DFT results

Formula	System	Functional	Hirshfeld charge of the gallium atom [e]	Hirshfeld charge of the methyl ligand [e]	net Hirshfeld charge per methoxo group [e]	Hirshfeld spin on Ga	Hirshfeld spin on the Me ligand	Hirshfeld spin population on each methoxy ligand
gaseous GaMe(OMe)2⁻	doublet, anion of: dimethoxo(methyl)gallium	ωB97X-D3(BJ)	0.20	-0.30	-0.46	0.69	0.12	0.1